First-principles data

Task: estimate the DFT (r2SCAN) result for La3CdO (Pm-3m) (on the lattice of La3ZnO).
Answer: ⟨d$_{NN}$⟩ 2.716 Å and mean Cd-site bond distance (CN = 12) 3.547 Å

Task: estimate the vdW-DF2 result for Sr2CdGeN (P21/m).
Answer: N(E) within ~0.2 eV of E$_F$ 0.491 states/eV per atom

Task: estimate the SOGGA result for Cu2Ge2PBi3 (C2).
Answer: N(E) within ~0.2 eV of E$_F$ 0.263 states/eV per atom

Q: What does SG4 give for HfZr$_2$S$_2$Te$_4$ (Cm) (under biaxial strain of +1.2% in the (001) plane)?
A: The N(E) within ~0.2 eV of E$_F$ is 0.206 states/eV per atom.

Q: What does HISS give for PrNiSi (I4$_1$md)?
A: The calculated band-gap energy is 0.0 eV.

Q: What does MACE-MPA-0 (machine-learned potential) give for TiVMoN3 (P3m1)?
A: The softest optical mode frequency at q = 0 (negative if unstable) is 63.55 cm⁻¹.

Q: What does PET-MAD-S 1.6 (machine-learned potential) give for HgZn$_5$S$_5$Se (P3m1) (under uniaxial strain of -2.4% in the [0001] direction)?
A: The average volume per atom is 21 Å^3/atom.

Task: estimate the MACE-MPA-0 (machine-learned potential) result for BaSnTi$_2$O$_6$ (Cm) (remark: without LO-TO splitting).
Answer: maximum zone-center phonon frequency (no LO-TO splitting) 640 cm⁻¹

Q: What does LAK give for MgZn$_5$Se$_6$ (R32)?
A: The formation energy is -0.8 eV/atom.

Task: estimate the hybrid DFT (HSE06) result for MgHg$_2$Zn$_2$Se$_5$ (C222$_1$).
Answer: density 6.028 g/cc, ⟨d$_{NN}$⟩ 2.543 Å, a-axis lattice constant 5.932 Å, length of lattice vector b 29.80 Å, cell length c 5.929 Å and mean Se-site bond distance (CN = 4) 2.574 Å

Task: estimate the DFT (PBEsol) result for Ni4CoSn (C2/m).
Answer: mean Co-site bond distance (CN = 12) 2.523 Å

Q: What does DFT (r2SCAN) give for CaCu2HfS4 (I222) (at 3 GPa)?
A: The a-axis lattice constant is 6.176 Å, the length of lattice vector b is 6.715 Å, the cell length c is 7.497 Å, the density is 5.062 g/cc, the ⟨d$_{NN}$⟩ is 2.333 Å and the mean Hf-site bond distance (CN = 4) is 2.388 Å.